{"formula": "B11 AgTi", "case": "K dopant on a Ti site, 1 in 16", "xc": "HSE06", "D(E) averaged from about 0.4 eV below to about 0.4 eV above E_F [states/eV per atom]": 0.371}
{"formula": "Rb2ZrBr5Cl", "sg": "I4mm, No. 107", "xc": "r2SCAN", "average volume per atom [Å³ per atom]": 33.9}
{"formula": "ZrTi4", "sg": "I4/m", "case": "(110) surface, 13.9 Å film", "xc": "HSEsol", "WF [eV]": 3.45}
{"formula": "MoRu4Ni3", "sg": "Pmm2, No. 25", "xc": "LDA", "D(E) averaged from about 0.4 eV below to about 0.4 eV above E_F [states/eV per atom]": 1.175}
{"formula": "Mg2IrAl3 (10-10)", "sg": "P6_3/mmc, No. 194", "case": "slab thickness = 13.6 Å", "xc": "MS-PBEl", "remark": "doubtful: it includes the strain energy of another functional's geometry", "E_surf [J/m²]": 0.97}
{"formula": "Mg2SiO4 (001)", "sg": "Fddd, No. 70", "case": "slab thickness = 5.4 Å", "xc": "r2SCAN", "E_surf [J/m²]": 1.20}
{"formula": "Hf5ZrSe8", "sg": "P1", "xc": "PBEsol", "E_form [eV atom⁻¹]": -1.27}
{"formula": "Cd2Ge2PBiAs2", "sg": "C2, No. 5", "xc": "PET-OMat-S (machine-learned potential)", "shear modulus (VRH average) [GPa]": 22.29, "Young's modulus (Voigt–Reuss–Hill average) [GPa]": 57.69, "ω_max(Γ) of the simulation cell [cm^-1]": 322.3, "energy of mixing ΔE_mix (reference states: Cd2Ge2PAs3 and Cd2Ge2PBi3, both in space group C2) [meV atom⁻¹]": 13.13, "Voigt-Reuss-Hill Poisson ratio ν_VRH": 0.294, "polycrystalline P-wave velocity [km/s]": 3.662}